First-principles data

Formula & Space group & Case & Method & Remark & Formation energy [eV] \\
\hline
HfBaAs2 & No. 166 & neutral Hf-on-Ba antisite defect, 28-atom cell, from the pure elements & r2SCAN+SOC & doubtful: it includes the strain energy of another functional's geometry & 2.42 \\
lithium monoarsenide & No. 14 & neutral H interstitial, 32-atom cell, Li-rich & r2SCAN meta-GGA & - & 1.23 \\
Mg2ZrSnO6 & R3 & neutral Mg vacancy (site 1 of 2), 40-atom cell, from the pure elements & r2SCAN meta-GGA & - & 9.61 \\
TiNi4Au & F-43m & neutral Ni vacancy, 24-atom cell, from the pure elements & r2SCAN+rVV10 & - & 1.43 \\
IrMn8Nb3 & No. 156 & neutral vacancy on the Nb sublattice (next to 1 Ir, 12 Mn and 3 Nb), 36-atom cell, from the pure elements & SOGGA & doubtful: it includes the strain energy of another functional's geometry & 4.32 \\
Co2ZrHf2Si3 & No. 63 & neutral vacancy on the Si sublattice (next to 3 Co, 4 Hf, 1 Si and 1 Zr), 48-atom cell, from the pure elements & HSE06 hybrid DFT & doubtful: it includes the strain energy of another functional's geometry & 3.61 \\
AlGa5AsSb5 & No. 6 & neutral F interstitial, 24-atom cell, from the pure elements & r2SCAN meta-GGA & - & -2.31 \\
TaNbP2 & Pc & neutral P vacancy (next to 1 Nb and 5 Ta), 32-atom cell, from the pure elements & HSE06 hybrid DFT & doubtful: it includes the strain energy of another functional's geometry & 4.87 \\
lithium aluminum diselenide & No. 33 & neutral vacancy on the Al sublattice, 32-atom cell, from the pure elements & HSE06 hybrid DFT & - & 5.56 \\
Sc2Ba3O7 & No. 139 & neutral vacancy on the O sublattice (site 3 of 3), 24-atom cell, from the pure elements & MACE-MPA-0 (machine-learned potential) & - & -0.21 \\
GaPtCoTi & No. 160 & neutral vacancy on the Co sublattice, 32-atom cell, from the pure elements & SevenNet-l3i5 (machine-learned potential) & - & 0.10 \\
La3YO6 & P-6m2 & neutral La vacancy (site 2 of 3), 30-atom cell, from the pure elements & GGA-PBEsol & - & 9.73 \\
Cs2GeBr6 & No. 225 & neutral vacancy on the Ge sublattice, 36-atom cell, from the pure elements & MACE-MPA-0 (machine-learned potential) & - & 4.41 \\
dithallium oxide & No. 166 & neutral vacancy on the Tl sublattice (site 2 of 2), 24-atom cell, O-rich & rVV10 & - & 0.57 \\
NbMoCr2N2 & P4mm & neutral Nb-on-Cr antisite (site 2 of 2), 24-atom cell, from the pure elements & WC & doubtful: it includes the strain energy of another functional's geometry & 0.06 \\
ordered Ga0.75Al0.25P0.5Sb0.5 & No. 38 & neutral vacancy on the Al sublattice, 32-atom cell, from the pure elements & rMS-RPBEl & doubtful: it includes the strain energy of another functional's geometry & 2.47 \\
Cr5B2Ge & No. 140 & neutral vacancy on the Cr sublattice (3-fold site), 32-atom cell, from the pure elements & r2SCAN+rVV10 & - & 1.23 \\
ZnSc2Y & No. 99 & neutral vacancy on the Sc sublattice (13-fold site), 32-atom cell, from the pure elements & GGA-PBEsol & - & 1.92 \\
LaTi2Ir2 & I4/mmm & neutral Ti interstitial, 25-atom cell, from the pure elements & GGA-PBEsol & - & 1.84 \\
MnCu2O5 & C2/m & neutral Cu vacancy (4-fold site), 32-atom cell, from the pure elements & r2SCAN meta-GGA & doubtful & 2.10 \\
Mo6WTa5 & No. 71 & neutral vacancy on the Ta sublattice (site 1 of 3), 24-atom cell, from the pure elements & GGA-PBEsol & - & 4.76 \\
SrHfIr2Al & I-4m2 & neutral Sr vacancy, 25-atom cell, from the pure elements & HSE06 hybrid DFT & doubtful: it includes the strain energy of another functional's geometry & 3.26 \\
Bi2Pd6Sr3Sb & No. 164 & neutral Sb-on-Bi antisite defect, 36-atom cell, from the pure elements & GGA-PBEsol & - & -0.26 \\
Hf3S2SeTe3 & P31m & neutral Se-on-Te antisite, 27-atom cell, from the pure elements & PET-OMAD-S+D3(BJ) (machine-learned potential) & - & -0.70 \\